First-principles data

SCAN gives PbBi2RuO6 in Pmm2 (P = 12 GPa) a mean density of states in a window of roughly ±0.2 eV centred on EF of 0.270 states/eV per atom.

DFT (r2SCAN) gives CdGePAs in R3m a mean density of states in a window of roughly ±0.2 eV centred on EF of 0.314 states/eV per atom and a mean carrier speed at the Fermi energy of 3.762 10⁵ m/s.

DFT (r2SCAN) predicts that TiTaNb2N4 in P3m1 (under biaxial strain of -1.5% in the (0001) plane) has a mean density of states in a window of roughly ±0.2 eV centred on EF of 0.241 states/eV per atom, an elastic strain energy of 11.14 meV/atom and an average of the two in-plane principal stresses (tension taken as positive) of -11.94 GPa.

DFT (PBE) predicts that ordered K0.5Na0.5TaS3 in P4/mmm (remark: doubtful) has a mean density of states in a window of roughly ±0.2 eV centred on EF of 0.306 states/eV per atom.

DFT (PBEsol) predicts that ordered Ge0.5SiSn0.5C in Imm2 (uniaxially strained by +1% along [010]) has a mean density of states in a window of roughly ±0.2 eV centred on EF of 0.265 states/eV per atom, an elastic strain energy of 0.614 meV/atom and a σ (uniaxial, tension positive) of 1.190 GPa.

WC predicts that a sheet of TiF3 (+2% biaxial strain in its plane) has a mean density of states in a window of roughly ±0.2 eV centred on EF of 0.984 states/eV per atom, a spin polarisation near the Fermi level of 100 % and a largest on-site spin moment of 0.735 Bohr magnetons.

optB86b-vdW predicts that Pb2SbNbO6 in Pmm2 has a mean density of states in a window of roughly ±0.2 eV centred on EF of 0.212 states/eV per atom.

DFT (PBE) gives PbGe in F-43m a mean density of states in a window of roughly ±0.2 eV centred on EF of 0.187 states/eV per atom and a mean carrier speed at the Fermi energy of 7.897 10⁵ m/s.

PW91 gives AlCu in P63/mmc a mean density of states in a window of roughly ±0.2 eV centred on EF of 0.434 states/eV per atom and a mean carrier speed at the Fermi energy of 9.494 10⁵ m/s.

DFT-LDA gives B20 MnSi in P213 a mean density of states in a window of roughly ±0.2 eV centred on EF of 0.898 states/eV per atom, a spin polarisation near the Fermi level of -18.05 % and a largest on-site spin moment of 0.755 Bohr magnetons. As measured, it has an ordered moment of 0.4 μB (B20, for Mn, approximate, low-temperature helical phase).

PW91 gives zincblende VN (remark: not the ground state) a mean density of states in a window of roughly ±0.2 eV centred on EF of 1.132 states/eV per atom, a mean carrier speed at the Fermi energy of 2.318 10⁵ m/s, a spin polarisation near the Fermi level of 64.13 %, a largest on-site spin moment of 1.031 Bohr magnetons and a ΔE relative to the WC-type structure of 325.3 meV/atom.

LAK gives PbSiCSn in R3m (on the lattice of GeSiCSn) a mean density of states in a window of roughly ±0.2 eV centred on EF of 0.261 states/eV per atom.

optB86b-vdW gives Nb4VN5 in I4/mmm a mean density of states in a window of roughly ±0.2 eV centred on EF of 0.556 states/eV per atom, a spin polarisation near the Fermi level of 16.80 % and a largest on-site spin moment of 1.006 Bohr magnetons.

DFT-LDA predicts that Co4GeTi in P-6m2 (P = 20 GPa) has a mean density of states in a window of roughly ±0.2 eV centred on EF of 0.958 states/eV per atom.

DFT (r2SCAN) predicts that Al3Fe in Pm-3m (remark: doubtful) has a mean density of states in a window of roughly ±0.2 eV centred on EF of 0.636 states/eV per atom, a mean carrier speed at the Fermi energy of 4.231 10⁵ m/s, a GH of 78.85 GPa, an aggregate Young's modulus Y (VRH) of 199.7 GPa, a C11 of 210.5 GPa and a C12 of 108.7 GPa. As measured, Al3Fe (C2/m) has a Young's modulus of 136 GPa.

DFT (PBEsol) gives Ru2B3 in P63/mmc a mean density of states in a window of roughly ±0.2 eV centred on EF of 0.200 states/eV per atom.

rSCAN gives Si3C in R3m a mean density of states in a window of roughly ±0.2 eV centred on EF of 0.164 states/eV per atom and a mean carrier speed at the Fermi energy of 6.476 10⁵ m/s.

r2SCAN+D3(BJ)-ATM gives MoNbS4 in P-6m2 a mean density of states in a window of roughly ±0.2 eV centred on EF of 0.426 states/eV per atom.

PBEsol+SOC predicts that face-centered cubic Ta has a mean density of states in a window of roughly ±0.2 eV centred on EF of 1.289 states/eV per atom and a mean carrier speed at the Fermi energy of 5.367 10⁵ m/s.

DFT (PBEsol) predicts that Nb2AlC MAX phase has a mean density of states in a window of roughly ±0.2 eV centred on EF of 0.392 states/eV per atom.

SCAN gives ZrRu3C in Pm-3m ([001]–[110] shear strain: +1.5%) a mean density of states in a window of roughly ±0.2 eV centred on EF of 0.269 states/eV per atom, an elastic strain energy of 1.528 meV/atom and a shear stress of 2.317 GPa.

DFT (PBE) gives Ta2VC3 in I4/mmm (under biaxial strain of -0.75% in the (001) plane) a mean density of states in a window of roughly ±0.2 eV centred on EF of 0.384 states/eV per atom, an elastic strain energy of 2.940 meV/atom and an average of the two in-plane principal stresses (tension taken as positive) of -6.254 GPa.

PBE+D4 predicts that CsCl-type AuLi (cell parameters taken from AuZn) has a mean density of states in a window of roughly ±0.2 eV centred on EF of 0.237 states/eV per atom, a mean carrier speed at the Fermi energy of 11.40 10⁵ m/s, a C11 of 41.67 GPa, a C12 of 47.33 GPa and a C44 of 38.50 GPa.

DFT (PBE) gives CoCu2 in P-3m1 (on the lattice of PtCu2) a mean density of states in a window of roughly ±0.2 eV centred on EF of 0.901 states/eV per atom, a mean carrier speed at the Fermi energy of 3.580 10⁵ m/s, a spin polarisation near the Fermi level of -62.69 % and a largest on-site spin moment of 1.781 Bohr magnetons.